First-principles data

formula & space group & system & functional & median phonon mean free path for heat conduction [nm] & κ-weighted median phonon speed [km s⁻¹] & median lifetime of heat-carrying phonons [ps] \\
\hline
α-Li5GaO4 & - & calculated at 600 K & DFT-r2SCAN & 19 & 3.9 & 3.7 \\
Cu4O(PO4)2 & Pnma & at 300 K & DFT-r2SCAN & 14 & 2.5 & 5.2 \\
K2CdPb & Cmcm & at 300 K & DFT-r2SCAN & 17 & 1.2 & 11 \\
CuSbAs2 & #122 & calculated at 600 K & r2SCAN+rVV10 & 44 & 2.1 & 20 \\
Rb2PbTh2Te6 & #12 & calculated at 300 K & r2SCAN+rVV10 & 19 & 1.3 & 14 \\
MnP2O6 & #15 & calculated at 300 K & r2SCAN+U & 7.0 & 3.0 & 2.3 \\
BaMnO3 & #185 & calculated at 600 K & r2SCAN+U & 11 & 6.7 & 1.6 \\
PdO2 & #186 & calculated at 600 K & r2SCAN+rVV10 & 93 & 4.5 & 14 \\
Cu3Au-type TiPt3 & - & calculated at 600 K & DFT-r2SCAN & 4.2 & 2.0 & 2.6 \\
Ho2Se3 & #70 & calculated at 300 K & r2SCAN+rVV10 & 60 & 1.8 & 28 \\
EuFeTeO6 & #163 & calculated at 300 K & r2SCAN+U & 21 & 2.8 & 7.6 \\
IrS2 & #62 & calculated at 300 K & DFT-r2SCAN & 120 & 2.7 & 40 \\
CaV(CO3)2 & #148 & calculated at 300 K & r2SCAN+U & 23 & 3.5 & 5.2 \\
K2Ti4O9 & #12 & calculated at 300 K & DFT-r2SCAN & 6.6 & 2.7 & 2.7 \\
Mg3CdO4 & Cmmm & at 300 K & DFT-r2SCAN & 23 & 3.8 & 6.6 \\
CdCN2 & #166 & calculated at 300 K & DFT-r2SCAN & 32 & 3.0 & 9.8 \\